{"compound": "Ga3Al3P2Sb4", "space_group": "P3m1", "method": "PET-MAD-S 1.6 (machine-learned potential)", "remark": "without LO-TO splitting", "highest Γ-point phonon frequency [cm-1]": 414}